DFT results

crystal & system & functional & remark & energy cost of removal at the easiest site found, with any ligands abstracted from the surface [eV] \\
\hline
initially bare Si0.5Ge0.5(100), with buckled dimers (p(2×2)), after adsorbing 3.3 F per nm² & removal of one surface atom as GeF4(g), 1.23 nm² cell & RPBE//r2SCAN+rVV10 & not checked against measurements; an upper bound; one random arrangement of the alloy & 6.59 \\
initially bare Si(100), with buckled dimers (p(2×2)), after adsorbing 5.1 HBr per nm² & removal of one surface atom as SiHBr(g), 1.18 nm² cell & r2SCAN+rVV10 & not checked against measurements; a rebuilt layer, which a real surface needn't reach; an upper bound & 4.19 \\
initially bare Mo(110), after adsorbing 14.3 Cl per nm² & removal of one surface atom as MoCl3(g), 0.84 nm² cell & RPBE//r2SCAN+rVV10 & not checked against measurements; a rebuilt layer, which a real surface needn't reach; an upper bound & 0.08 \\
rearranged hexagonal La2O3(0001) surface, hydroxylated with OH groups, with 5.0 F/nm² substituted one-for-one for OH & removal of one surface atom as LaF3(g), 1.20 nm² cell & rev-vdW-DF2//r2SCAN+rVV10 & not checked against measurements; an upper bound & 6.00 \\
initially bare TiN(100), after adsorbing 22.4 F per nm² & removal of one surface atom as TiF(g), 0.71 nm² cell & RPBE//r2SCAN+rVV10 & not checked against measurements; a rebuilt layer, which a real surface needn't reach; an upper bound; the slab may be too thin & 7.14 \\
initially clean a-Al2O3 after O → 2 Cl exchange at 7.2 O sites per nm² & removal of one surface atom as AlCl3(g), 1.11 nm² cell & RPBE//r2SCAN+rVV10 & not checked against measurements; a rebuilt layer, which a real surface needn't reach; an upper bound; one patch of a glass that a learned potential made & 0.27 \\
HF-dosed m-HfO2(-111), initially clean, at an uptake of 6.9 HF nm⁻² & removal of one surface atom as H2O(g), 1.31 nm² cell & r2SCAN+rVV10 & not checked against measurements; a rebuilt layer, which a real surface needn't reach; an upper bound & 1.55 \\
bare buckled-dimer Ge(100), p(2×2) cell, following fluorine adsorption to 1.6 × 10¹⁴ cm⁻² & removal of one surface atom as GeF(g), 1.28 nm² cell & RPBE//r2SCAN+rVV10 & not checked against measurements; an upper bound & 3.18 \\
Ir(111), with a quarter layer of O in fcc hollows (2×2), after adsorbing 7.9 Cl per nm² & removal of one surface atom as IrCl(g), 1.02 nm² cell & rev-vdW-DF2//r2SCAN+rVV10 & not checked against measurements; an upper bound & 5.85 \\
hydroxyl-covered β-Ga2O3(010) (5.8 bridging and 5.8 terminal OH/nm²) after OH-to-F ligand exchange at 2.9 sites/nm² & removal of one surface atom as GaF3(g), 1.37 nm² cell & HSE06//r2SCAN+rVV10 & not checked against measurements; an upper bound & 5.80 \\
fluorinated bixbyite In2O3(111), with 3.4 bridging F per nm², after adsorbing 2.3 HF per nm² & removal of one surface atom as H2O(g), 1.78 nm² cell & r2SCAN+rVV10 & not checked against measurements; a rebuilt layer, which a real surface needn't reach; an upper bound & 1.38 \\
initially bare InP(110), after adsorbing 2.0 HF per nm² & removal of one surface atom as InF3(g), 1.47 nm² cell & rev-vdW-DF2//r2SCAN+rVV10 & not checked against measurements; a rebuilt layer, which a real surface needn't reach; an upper bound & 3.86 \\
Ru(0001), with a quarter layer of O in hcp hollows (2×2), after adsorbing 4.0 Cl per nm² & removal of one surface atom as Ru(g), 1.01 nm² cell & r2SCAN+rVV10 & not checked against measurements; a rebuilt layer, which a real surface needn't reach; an upper bound & 7.75 \\
clean W(110) surface after uptake of 10.6 H atoms/nm² & removal of one surface atom as W(g), 0.85 nm² cell & RPBE//r2SCAN+rVV10 & not checked against measurements; an upper bound & 8.93 \\
clean Al(110) surface after uptake of 13.3 I atoms/nm² & removal of one surface atom as AlI3(g), 0.90 nm² cell & r2SCAN+rVV10 & not checked against measurements; a rebuilt layer, which a real surface needn't reach; an upper bound & -0.19 \\
clean rutile TiO2(110) surface after O → 2 Cl exchange at 2.6 O sites per nm² & removal of one surface atom as TiCl4(g), 1.15 nm² cell & r2SCAN+rVV10 & not checked against measurements; a rebuilt layer, which a real surface needn't reach; an upper bound; sensitive to the slab's thickness & 4.51 \\